| compound | space group | case | functional | result |
|---|---|---|---|---|
| Si | Fd-3m, #227 | Si PKA, T = 0 K, 144 atoms, CN = 4 (Si), initial velocity along [1 0.47 0.85], 16° off the PKA→bonded neighbor vector, impact parameter b = 0.7 Å to Si 2.3 Å ahead | r2SCAN molecular dynamics | peak displacement of the struck atom (6.91 eV recoil) 0.82 Å; peak displacement of the struck atom (8.29 eV recoil) 0.89 Å; peak displacement of the struck atom (9.95 eV recoil) 1.00 Å; peak displacement of the struck atom (11.9 eV recoil) 1.23 Å; peak displacement of the struck atom (13.1 eV recoil) 1.44 Å; peak displacement of the struck atom (14.3 eV recoil) 1.71 Å |
| HfO2 | - | recoiling O atom, monoclinic baddeleyite structure, axes a < b < c, β = 99°, bonded to 3 Hf, 192-atom cell at 0 K, kicked along [0.79 -1 0.68], 33° from pointing at a bonded neighbour, on a line that passes 1.0 Å from the O atom 2.6 Å ahead | r2SCAN molecular dynamics | peak displacement of the struck atom (11.9 eV recoil) 1.87 Å; peak displacement of the struck atom (14.3 eV recoil) 2.06 Å; peak displacement of the struck atom (17.2 eV recoil) 2.26 Å; peak displacement of the struck atom (20.6 eV recoil) 2.47 Å; peak displacement of the struck atom (24.8 eV recoil) 2.77 Å; peak displacement of the struck atom (27.1 eV recoil) 3.27 Å |
| AlN | P63mc | recoiling N atom, wurtzite structure, bonded to 4 Al, 192-atom cell at 0 K, kicked along [0.11 0.08 -0.19 -1], 10° from pointing at a bonded neighbour, on a line that passes 0.3 Å from the Al atom 1.9 Å ahead | r2SCAN molecular dynamics | peak displacement of the struck atom (35.7 eV recoil) 1.25 Å; peak displacement of the struck atom (42.8 eV recoil) 1.70 Å; peak displacement of the struck atom (46.9 eV recoil) 2.00 Å; peak displacement of the struck atom (51.4 eV recoil) 3.06 Å |